Within GGA-PBEsol, YPS (Pnma) is found to have a calculated E_g of 0.00 eV.

Within HSE06 hybrid DFT, Sc₂NiGaO₆ (R3) is found to have a calculated E_g of 0.00 eV.

Within PBEsol+DMFT, TaCo₂Ni (I4̄m2) (+3% shear deformation between [100] and [001]) is found to have a calculated E_g of 0.00 eV.

titanium nitride bromide (R3̄m) was studied in DSH, where its calculated E_g equals 1.90 eV.

Within DD-RSH-CAM, Mg₃SnSi₂O₈ (C2/m) (-1% isotropic strain within the (100) plane) is found to have a calculated E_g of 4.31 eV.

Within MS2, CdPb₃SSe₃ (Amm2) (Pm configuration) is found to have a calculated E_g of 0.33 eV.

Within GLLB-SC, tetragonal silver indium sulfide (-1.5% [110] uniaxial strain) is found to have a calculated E_g of 1.52 eV. Measurements on unstrained AgInS2 (chalcopyrite, I-42d) find a band gap of 1.9 eV (direct, at unspecified low temperature, electroreflectance).

Ca₅MgTe₅S (Cm) (-1.5% isotropic strain within the (100) plane) was studied in HSE12, where its calculated E_g equals 2.55 eV.

Within HSE06 hybrid DFT, NbNi2Zn3 (P4/mmm) is found to have a calculated E_g of 0.00 eV.

CSe2 (P42/mnm) was studied in rev-vdW-DF2, where its calculated E_g equals 2.11 eV.

Within DFT-LDA, LiYbAu₂P₂ (P3̄m1) (remark: doubtful: differences from other cells or methods may come from unequal k-meshes, smearings or other settings; 4f levels left out) is found to have a calculated E_g of 0.00 eV.

Within HSE06 hybrid DFT, Cs₂InCl₅ (P4/mmm) (-0.5% [100] uniaxial strain) is found to have a calculated E_g of 4.38 eV.

YAgSe2 (C2/m) (-3% biaxial strain in the (100) plane) was studied in GGA-PBEsol, where its calculated E_g equals 1.16 eV.

Within GGA-PBEsol, VPt₃Zn₂ (P4/mmm) is found to have a calculated E_g of 0.00 eV.

Within TASK, Cd₃MnS₃Se (Amm2) ((001) biaxial strain, ε_∥ = +2%, ε_⊥ = 0) is found to have a calculated E_g of 2.04 eV.

Al₆N₅As (R3) (-0.5% isotropic strain within the (0001) plane) was studied in rSCAN, where its calculated E_g equals 2.79 eV.

Within GGA-PBEsol, LiLuF4 (I41/a) (started as I41/a) is found to have a calculated E_g of 7.16 eV. Experimentally, LiLuF4 (I41/a) has a band gap of 11.0 eV (scheelite).

Within HSE06+D3(BJ), C₂H₄O₂SSe (Pc) (external pressure of 6 GPa) is found to have a calculated E_g of 3.95 eV.

Within HISS, NbWMo₂ (Fm3̄m) is found to have a calculated E_g of 0.00 eV.

Within HSE06 hybrid DFT, PbHfN₂O₈ (P3̄) is found to have a calculated E_g of 5.46 eV.

Within DFT-LDA, Pt2In (P63/mmc) (+2% biaxial strain in the (0001) plane, other dimensions held) is found to have a calculated E_g of 0.00 eV.

Within r2SCANh, HfZr₃Se₁₂ (Cm) (+3% [010] uniaxial strain) is found to have a calculated E_g of 1.39 eV.

Within GGA-PBEsol, In₄BAs₃Sb₂ (Cm) (-1% isotropic strain within the (001) plane) is found to have a calculated E_g of 0.00 eV.

PdNi₃ (C2/m) (ferromagnetic order) was studied in HSE06 hybrid DFT, where its calculated E_g equals 0.00 eV.